DFT results

triclinic Mn2Pt5O12 (space group No. 2)
functional: r2SCAN+U+rVV10
calculated density: 9.06 g cm⁻³
formation energy with respect to competing phases: 105 meV/atom

monoclinic Ba2CoAs2 (space group No. 12)
functional: DFT-r2SCAN
calculated density: 5.37 g cm⁻³
formation energy with respect to competing phases: 110 meV/atom
cohesive energy per atom: 3.84 eV per atom

trigonal NaLi2AlH6 (space group No. 147)
functional: DFT-r2SCAN
calculated density: 1.18 g cm⁻³
cohesive energy per atom: 2.49 eV per atom

monoclinic europium(II) sulfate (space group No. 11)
functional: DFT-r2SCAN
calculated density: 5.30 g cm⁻³
formation energy with respect to competing phases: 35 meV/atom
cohesive energy per atom: 5.07 eV per atom
observed: EuSO4 (BaSO4 type, Pnma): density 5.38 g/cm³ (X-ray diffraction)

triclinic Mo2Si4O7(PO4)4 (space group No. 2)
functional: r2SCAN+U
calculated density: 2.89 g cm⁻³
formation energy with respect to competing phases: 7 meV/atom

cubic Ba2ScIrO6 (space group No. 225)
functional: DFT-PBE
calculated density: 7.33 g cm⁻³
formation energy with respect to competing phases: -115 meV/atom
cohesive energy per atom: 5.78 eV per atom
DOS at EF: 0.32 per eV per atom

Cs6RbS3 (space group R-3)
functional: DFT-PBE
calculated density: 3.27 g cm⁻³
formation energy with respect to competing phases: 31 meV/atom
cohesive energy per atom: 2.32 eV per atom

triclinic K2Sr2W3O12 (space group No. 1)
functional: DFT-r2SCAN
calculated density: 4.83 g cm⁻³
cohesive energy per atom: 5.94 eV per atom

tetragonal EuSe3 (space group No. 113)
functional: r2SCAN+rVV10
calculated density: 6.58 g cm⁻³
cohesive energy per atom: 3.76 eV per atom
DOS at EF: 0.22 per eV per atom

Na2Ag2F9 (space group C2)
functional: DFT-r2SCAN
calculated density: 3.89 g cm⁻³
formation energy with respect to competing phases: 66 meV/atom
cohesive energy per atom: 2.90 eV per atom

tetragonal rubidium orthovanadate (space group No. 121)
functional: DFT-r2SCAN
calculated density: 3.67 g cm⁻³
formation energy with respect to competing phases: 64 meV/atom
cohesive energy per atom: 4.57 eV per atom

orthorhombic cesium hexachlorotantalate(V) (space group No. 31)
functional: DFT-r2SCAN
calculated density: 3.24 g cm⁻³
formation energy with respect to competing phases: 16 meV/atom
cohesive energy per atom: 3.90 eV per atom